Computed values

| compound | symmetry | system | method | ΔE_f [eV] |
|---|---|---|---|---|
| BaTa4O6 | P4/mmm | neutral oxygen monovacancy, O-rich growth conditions, 1c site at fractional coordinates (0.5, 0.5, 0) | r2SCAN | 5.94 |